Q: What does HSE06 give for the (10-11) surface of Ba3Sr2In4 (P-3m1) (18.4 Å film) (remark: doubtful: it includes the strain energy of another functional's geometry)?
A: The surface formation energy is 0.5 J m⁻².

Q: What does HSE06 give for a HfPd2In(110) slab (P4/mmm) (4.7 Å film)?
A: The workfunction is 4.2 eV.